formula & symmetry & theory & remark & formation energy per atom [eV/atom] \\
\hline
InB$_{2}$N$_{3}$ & No. 12 & SCAN & doubtful: it includes the strain energy of another functional's geometry & -0.50 \\